Calculated properties

## RuRhCo (I4mm)
PET-OMat-S (machine-learned potential) results
bulk modulus B: 216 GPa

## Au₃Pd₈ (001) surface (C2/m), 9.7 Å film
r²SCAN results
mean distance to the closest neighbouring atom: 2.714 Å
extent of the slab's atomic coordinates along the surface normal: 8.486 Å
shortest interatomic distance: 2.667 Å

## CoGaMn (110) surface (I4mm), 8.3 Å film
HSEsol results
remark: doubtful: it includes the strain energy of another functional's geometry
surface energy γ: 1.64 J m⁻²

## GaIn₅P₄Sb₂ (Cm), Al-for-In substitution (site 2 of 5), 1 in 15
HSE06 results
theoretical widest band gap in the vicinity of the Fermi level: 0.405 eV
theoretical energy separation between the highest filled and lowest empty states: 0.405 eV

## stannite-type CdCu₂SiTe₄
WC results
theoretical widest band gap in the vicinity of the Fermi level: 0.281 eV
theoretical energy separation between the highest filled and lowest empty states: 0.281 eV

## BiCuP₂Se₆ (R3̄), 2D sheet, 2 layers
vdW-DF-cx results
mh* (harmonic average over directions): 0.993 m_e

## Ag₄CaP₂ (Cmmm), Si-for-P substitution, 25% Si
r²SCAN results
DOS near EF (about ±0.4 eV): 0.229 states/eV per atom

## Cu5Al, (10-10) film, about 8 Å thick ({11-20} on the underlying hexagonal axes), with Co for the outermost Cu
HSE06 results
remark: doubtful
work function: 4.36 eV

## Al₂Se₂Te (I4₁md)
WC results
remark: doubtful
conduction-band effective mass: 0.41 m_e

## ordered InP₀.₅Sb₀.₅ (P3m1)
HSEsol results
DOS near EF (about ±0.4 eV): 0.039 states/eV per atom

## scheelite-type calcium molybdenum oxide (001) surface (I4₁/a), 11.3 Å film
PET-MAD-S 1.6 (machine-learned potential) results
surface energy γ: 0.54 J m⁻²

## Ga₂NiRh₃ (P3̄m1)
MACE-MPA-0 (machine-learned potential) results
bulk modulus B: 199 GPa

## AgCa₂Ga₃Pt₄ (P4̄m2), neutral missing Pt atom (site 3 of 3), 40-atom cell, from the pure elements
PET-OMat-S (machine-learned potential) results
E_f: 1.17 eV

## Rh2Ni2AsP (P4mm)
vdW-DF-C09 results
DOS near EF (about ±0.4 eV): 0.246 states/eV per atom

## S₈TaV₂W (P6̄m2), neutral missing S atom (site 4 of 4), 36-atom cell, from the pure elements
optPBE-vdW results
remark: doubtful: it includes the strain energy of another functional's geometry
E_f: 3.46 eV

## V₂W (101̄0) surface (P6₃/mmc), 8.5 Å film
HSE06 results
DOS near EF (about ±0.2 eV): 0.604 states/eV per atom

## ordered Zr₀.₇₅Ti₀.₂₅As (P3m1), neutral missing Zr atom (site 2 of 3), 32-atom cell, from the pure elements
SG4 results
remark: doubtful
E_f: 3.33 eV

## AsAuC₂Ta₄ (112̄0) surface (P6̄m2), 6.5 Å film
PBEsol results
work function: 4.06 eV

## MgScNi4 (F-43m), neutral Mg vacancy, 24-atom cell, from the pure elements
PBEsol results
E_f: 2.06 eV

## CLaNi₂Sb (Cmcm)
MACE-MPA-0 (machine-learned potential) results
Debye temperature from elastic wave velocities: 312.6 K

## GeSe2 (I-42d), Pt substituting for Ge, 1 in 16
PBEsol results
remark: doubtful
theoretical widest band gap in the vicinity of the Fermi level: 0.600 eV
experiment: undoped GeSe2 (amorphous): optical gap = 2.2 eV (optical absorption)

## CoCu₃ (010) surface (C2/m), 3.7 Å film
PBEsol results
work function: 4.56 eV

## CsF₆Re (R3̄), Br-for-F substitution, 1 in 18
mBEEF results
net spin magnetisation per cell: 6 Bohr magnetons
largest on-site spin moment: 1.628 Bohr magnetons

## Ag₂BiIn₄SbTe₄ (C222)
PBEsol results
E_f: -0.14 eV per atom

## Pd2Ag5 (C2/m), Cu substituting for Ag (site 1 of 3), 1 in 20
r²SCAN results
lattice parameter a: 9.003 Å
cell length b: 4.020 Å
lattice parameter c: 6.375 Å
average bond length at the dopant site (12 nearest neighbors): 2.809 Å
change in cell volume per atom: -1.106 %

## diindium sulfide (101̄0) surface (P31m), 5.7 Å film
BEEF-vdW results
electron affinity: 3.63 eV

## paraelectric barium aluminum oxide
r2SCAN0 results
theoretical widest band gap in the vicinity of the Fermi level: 6.651 eV
theoretical energy separation between the highest filled and lowest empty states: 6.651 eV
experiment: BaAl2O4 (P63): band gap = 5.8 eV (approximate)

## Al₅Co (112̄0) surface (P3̄m1), 8.4 Å film
LDA results
remark: doubtful: it includes the strain energy of another functional's geometry
surface energy γ: 1.45 J m⁻²

## GaInMgTe₄ (I4̄), neutral Ga on the In site, 35-atom cell
HSE06 results
mean outward NN displacement Δr around the defect: -0.155 Å
largest host-atom relaxation distance: 0.157 Å

## N₆Zn (C2), F-for-N substitution (site 4 of 8), 2.78% F
r2SCAN+rVV10 results
theoretical widest band gap in the vicinity of the Fermi level: 1.865 eV
theoretical energy separation between the highest filled and lowest empty states: 1.865 eV

## Al₂GeSe (110) surface (I4̄2d), 6.1 Å film
PBEsol results
work function: 4.93 eV

## CuSbSe₃Sn (010) surface (P2₁/m), 6.0 Å film
HSE12s results
ionisation energy: 5.36 eV